Computed values

Formula & Space group & Case & Functional & Result \\
\hline
Bi$_2$Sb$_2$F$_{15}$ & P1 & - & HSE06 hybrid DFT & computed bandgap energy 5.4 eV \\
WBS4 & P21 & (001) surface, atoms: as cut, against: water & r2SCAN+rVV10 & ionisation energy I at the semilocal level 5.76 eV; semilocal EA 3.69 eV \\
Ca-Fe-Pt compound CaFe$_4$Pt$_2$ & P4$_2$/mnm & (1 1 0) slab & r2SCAN meta-GGA & surface formation energy 1.5 J m⁻² \\
HfOI$_2$ & Immm & - & r2SCAN meta-GGA & bulk elastic modulus 29 GPa \\